According to PET-OMat-S (machine-learned potential), CsMgAuS2 in Cmme has a compression modulus of 19 GPa. According to DFT (PBEsol), AlPdNiIn in F-43m has a compression modulus of 154 GPa. According to PET-MAD-S 1.6 (machine-learned potential), Ca2BrCl7 in P1 has a compression modulus of 17 GPa. According to AM05, TiV2Ru in F-43m has a compression modulus of 219 GPa. At the DFT (PBEsol) level, RbMgInCl6 in P312 shows a compression modulus of 17 GPa. At the HSE06 hybrid DFT level, Ru5Ge in P2/m shows a compression modulus of 289 GPa. According to PET-OMAD-S (machine-learned potential), CaIn2Si2 in P-3m1 has a compression modulus of 50 GPa. At the MACE-MPA-0 (machine-learned potential) level, CoNi3Mn2 in P3m1 shows a compression modulus of 173 GPa. According to PET-OMAD-S (machine-learned potential), ordered TiCuIn0.5Ga0.5 in P-6m2 has a compression modulus of 117 GPa. According to MACE-MPA-0 (machine-learned potential), CaBiSbTiO6 in R3 (remark: doubtful: the cell is unstable against strain in DFT) has a compression modulus of 48 GPa. At the BEEF-vdW level, WMo2Cr in F-43m shows a compression modulus of 262 GPa. According to PET-OMat-S (machine-learned potential), In4Ni4Bi3Sb in P-43m has a compression modulus of 73 GPa. At the PET-OMat-S+D3(BJ) (machine-learned potential) level, ordered Mg0.2Cd0.2Zn0.6S in R3m shows a compression modulus of 68 GPa. According to DFT (PBEsol), NbTa2W3 in P4/mmm has a compression modulus of 259 GPa. According to DFT (PBEsol), K2PbHfTe4 in P2/m has a compression modulus of 29 GPa. At the SevenNet-l3i5 (machine-learned potential) level, Li2PtO3 in C2/m shows a compression modulus of 97 GPa.